| formula | system | method | remark | l = 0 component of the spin population in the atom's PAW augmentation sphere [electrons] | on-site p spin magnetisation within the PAW radius [electrons] | local d spin magnetization in the PAW sphere [electrons] |
|---|---|---|---|---|---|---|
| a-InGaZnO4 | Ga atom (neighbours O at 1.85, 1.86 and 1.87 Å; nearest metal Zn at 2.87 Å; 3.91 Å from the defect) with the most spin in its sphere at an O vacancy (charge +1; the missing O was bonded to 2 Ga and 1 Zn; nearest metals Ga at 2.3 Å, Zn at 2.7 Å, Ga at 3.2 Å, Ga at 3.3 Å and Zn at 3.5 Å) | LAK on r2SCAN geometries | a learned potential made the glass; this form is never the stable one in HSE06 | 0.071 | 0.095 | 0.005 |